Computed values

compound, symmetry, case, functional, remark, ΔE_sub [eV]
TiRhCuSn, F-43m, "Hf substituting for Ti, 1 in 8", TM, doubtful: it includes the strain energy of another functional's geometry, -0.2
chalcopyrite AgInTe2, -, "In-site Fe, substitution level 1/10", PET-OMat-S (machine-learned potential), -, 1.5
SiC, P3m1, "N substituting for C (site 5 of 5), 1 in 20", PBEsol, -, -0.3
orthorhombic Fe13Ga3, Amm2, "Ga-site Cd (next to 12 Fe and 2 Ga), substitution level 1/6", r2SCAN+rVV10, doubtful: it includes the strain energy of another functional's geometry, 1.7
tetragonal Hf2Si, I4/mcm, "Hf-site Ga, substitution level 1/16", HSE06, -, 1.8
tetragonal Hf3NbCN2, I4mm, "C-site Si, substitution level 1/5", SCAN+rVV10, doubtful: it includes the strain energy of another functional's geometry, 4.3
tetragonal ScZr4N4, I4/m, "Sc-site In, substitution level 1/4", MS-B86bl, doubtful: it includes the strain energy of another functional's geometry, 4.0
orthorhombic Mg2LaPd, Cmcm, "Mg-site Al, substitution level 1/12", optB88-vdW, doubtful: it includes the strain energy of another functional's geometry, -0.4
W4MoN5, P-6m2, "Bi substituting for W (site 1 of 2), 1 in 16", r2SCAN, doubtful, 0.0
trigonal Pd2Ge, P31m, "Pd-site As (11-fold site), substitution level 1/18", LDA, doubtful: it includes the strain energy of another functional's geometry, 1.6
orthorhombic Pb3O4, Pbam, "Pb-site Cu (site 2 of 2), substitution level 1/12", r2SCAN, -, 1.7
CaRuNiSi2, I-4m2, "Na substituting for Ca, 1 in 5", HSE06, -, 1.8